## Si0.5Ge0.5(100)-(2×1), with one H on each dimer atom, after replacing 3.3 H per nm² by F, in-plane supercell area: 1.23 nm2
RPBE//r2SCAN+rVV10 results
remark: one random arrangement of the alloy; r2SCAN+rVV10 missed its lab check on level shifts
shift of the vacuum level from the unmodified surface (against the potential deep in the slab): 0.66 eV

## ordered Hf0.5Zr0.5O2 (Pc, #7), Si dopant on a Hf site (SiHf), polar orthorhombic phase, Hf and Zr in alternate (001) planes, charge +1, spin 1/2, about C1 symmetry, nucleus: O with 2 Hf at 2.08 to 2.16 Å, 1 Zr at 2.21 Å and 1 O at 2.31 Å, 2.31 Å from the atom with the most spin
r2SCAN on HSE06 geometries results
remark: in a test radical the isotropic part was over 25% off the all-electron value
isotropic ¹⁷O hyperfine coupling a: -60.1 MHz
axial ¹⁷O hyperfine coupling b (A∥ = a + 2b): -46.2 MHz

## methylated a-SiO2 (SiOCH model) with 2.8 Si-CH3 and 1.4 OH per nm², reaction Ru(dmbd)(CO)3 → Ru(dmbd)(CO)2* + CO (Ru(dmbd)(CO)3 = tricarbonyl(2,3-dimethylbutadiene)ruthenium) at a full inhibitor layer of (dimethylamino)trimethylsilane (bound by SiMe3(NMe2) + H* → SiC3H9* + C2H7N; 0.7 per nm²), 1.45 nm² periodic slab model
optB88-vdW//r2SCAN+rVV10 results
remark: not checked against measurements; a product has no bond to the surface, and might desorb; one patch of a glass that a learned potential made; the slab may have a lower form
reaction energy (from the separated reactants to the adsorbed products): 0.78 eV
reaction energy (from the separated reactants to the separated products): 1.00 eV

## the aqueous cleavage of the Si-N bond of Si(NH2)2F-NHSiH3 (a cluster model of silicon nitride) by acid hydrolysis with H3O⁺, 1 further explicit water, etchant at 1 mol/L, associative path
ωB97M-V/C-PCM//B3LYP-D4 results
remark: this method missed its lab check; the change with temperature is unreliable; probably overstates the barrier, as another protonated group would leave first; with so few waters the separated reactants lie too high, so the etchant seems too reactive; ωB97M-V's Si-N barriers are far below those from measured etch rates
log10 of the Eyring rate per bond in s⁻¹ (80 °C, 1 mol/L of etchant): 1.5
log10 of the Eyring rate per bond in s⁻¹ (160 °C, 1 mol/L of etchant): 3.4

## one added water molecule (whole or as two hydroxyls) in amorphous In-Ga oxide (In:Ga = 3:1), at a site beside a void where it rests at charge 0 as two hydroxyls, with O bonded to In at 2.17 Å, In at 2.21 Å, In at 2.23 Å, and O bonded to Ga at 1.86 Å, Ga at 2.17 Å, Fermi level at the conduction band minimum, against water vapour
DD-PBE0 results
remark: a learned potential made the glass; not checked against measurements, and a related check on crystals missed; without dispersion; one site in one model
formation energy (charge 0): -0.43 eV

## complex formation in water ([ZrCl3(H2O)4]⁺ + Cl⁻ ⇄ [ZrCl4(H2O)2] + 2 H2O)
ωB97M-V/C-PCM//B3LYP-D4 with no outer waters results
remark: the same calculation in ωB97M-V/SMD missed its lab check
log10 of the binding constant at 25 °C: 6.8

## polar o-phase (Pca21) Hf0.5Zr0.5O2 (001) film with 6 layers of metal ions and vacuum on both sides, polar axis c, Hf and Zr in alternate planes, 1×2 cell, with 2 × (OH⁻ added on the positive face and H⁺ added on the negative face), doped with 2 La for Hf and 1 O vacancy per 53 Å² cell, dopants in the outermost cation layer at the polarization's positive face
PBEsol on r2SCAN+rVV10 geometries results
remark: not checked against measurements; includes a lasting rearrangement of the host
solution energy (taking up hexagonal La2O3 and giving off monoclinic HfO2): -0.724 eV per La

## B2 LuIr, r2SCAN-relaxed structure
PBEsol + Boltzmann transport with a constant relaxation time results
remark: the same calculation in r2SCAN missed its lab check on Hall coefficients for a constant mean free path; the mean Hall coefficient's sign depends on the scattering that is assumed
ordinary weak-field Hall coefficient at 295 K (negative if electron-like): 4.78 ×10⁻¹⁰ m³/C

## InF3(01-12) facet, reaction In(C2H5)* + F* + C2H6(g) → In(C2H5)2* + HF(g) at a top In atom (originally bonded to 6 F), in-plane supercell area: 1.17 nm2
rev-vdW-DF2//r2SCAN+rVV10 results
remark: not checked against measurements; a state may be metastable
reaction energy of the ligand's uptake: 1.87 eV

## ScAgSn (P-62m), r2SCAN structure
PBEsol + Boltzmann transport with a constant mean free path results
remark: not checked against measurements
transverse orbital magnetoresistance Δρ/ρ (averaged over three axes, with field times mean free path at 100 T nm): 1.5 %
transverse orbital magnetoresistance Δρ/ρ (averaged over three axes, with field times mean free path at 1000 T nm): 56 %
longitudinal orbital magnetoresistance Δρ/ρ (averaged over three axes, with field times mean free path at 100 T nm): 0.53 %
longitudinal orbital magnetoresistance Δρ/ρ (averaged over three axes, with field times mean free path at 1000 T nm): 12 %

## bare Si0.75Ge0.25(001)-2×1 surface, epitaxially strained to silicon (−1.0%), reaction AsH3(g) → AsH2* + H* (dissociative adsorption) at the two atoms of one dimer (bare Si and bare Si), 2.36 nm² simulation cell
transition-state theory on r2SCAN+rVV10 results
remark: this method missed its lab check on barriers; one random arrangement of the alloy
log10 of the rate of crossing the barrier in s⁻¹ (from the gas at 1 Torr, per free site, 600 °C): 4.3
log10 of the rate of crossing the barrier in s⁻¹ (from the gas at 1 Torr, per free site, 800 °C): 4.0
log10 of the rate of crossing the barrier in s⁻¹ (from the gas at 1 Torr, per free site, 1000 °C): 3.8
log10 of the rate constant of crossing the barrier in s⁻¹ (from the adsorbed state, 400 °C): 8.3
log10 of the rate constant of crossing the barrier in s⁻¹ (from the adsorbed state, 600 °C): 9.3
log10 of the rate constant of crossing the barrier in s⁻¹ (from the adsorbed state, 800 °C): 9.9

## bis(N,N'-diisopropylacetamidinato)cobalt adsorbed on bare Cu(111), molecular adsorption, coverage 0.67 nm⁻²
r2SCAN+rVV10 results
remark: partly dissociated, with a bond stretched by over 18%
deformation energy of the surface: 0.38 eV
deformation energy of the adsorbate: 1.89 eV
interaction energy of the deformed adsorbate and surface: -4.17 eV
nonlocal dispersion term of the adsorption energy: -1.63 eV

## amorphous mixed oxide of indium, gallium and zinc in the atomic proportions 2:1:1, O atom (neighbours Zn at 2.03 Å (which has 3 O), Zn at 2.04 Å (4 O), In at 2.19 Å (5 O), In at 2.23 Å (6 O); 2.52 Å from the defect) at interstitial H (charge -1; as H on metal; nearest metals Zn at 1.7 Å, In at 2.0 Å, Ga at 2.7 Å, In at 3.2 Å and In at 3.3 Å)
r²SCAN results
remark: such values missed their lab check; a learned potential made the glass; usually not the lowest form at this charge
quadrupole coupling C_Q of ¹⁷O: 1.80 MHz
field-gradient asymmetry η: 0.54

## La3Se4 (I-43d), r2SCAN structure
HSE results
remark: without dispersion, so weakly bound layers or chains may lie too far apart
ballistic conductance per area (across the (001) plane): 0.283 ×10¹⁵ S/m²
ballistic conductance per area (across the (110) plane): 0.289 ×10¹⁵ S/m²
ballistic conductance per area (across the (111) plane): 0.304 ×10¹⁵ S/m²

## amorphous SiBCN with 8% H (modelled as Si28B24N54C8H10), reaction B-N + H2 → B-H + H-N of one molecule with one B-N bond, at one 1.55 Å bond picked for a low transition state, with the attacked B bonded to 3 N, and the leaving N to 2 B and 1 Si at angles of 105° and 118° to the bond
r2SCAN+rVV10 results
remark: not checked against measurements; the glass is a bond-switching model; this glass's gap and easiest reactions may be those of defects
energy of the molecule beside the bond before it reacts (relative to the free gas and the empty glass): -0.16 eV

## p(2×2) asymmetric-dimer reconstruction of clean Si(100), reacted BMe3 (split into C2H6B (on Si) and CH3 (on Si)), 0.85 nm⁻² coverage
r2SCAN on r2SCAN+rVV10 geometries results
remark: other products may be lower
shift of the vacuum level by the adsorbate (relative to the adsorbate-free surface): -0.54 eV